Calculated properties

Q: What does LDA give for a two-dimensional (2D) nanosheet of SnCdI3Br (space group Cm, #8) (number of layers: 1) (remark: doubtful)?
A: The ionization energy is 6.10 eV.

Experimentally, bulk SnO2 (P42/mnm) has a band gap of 3.5 eV (approximate).
Task: estimate the PBE0@PBE result for the (001) face of cassiterite (SnO2) (4.8 Å slab).
Answer: theoretical band gap 2.74 eV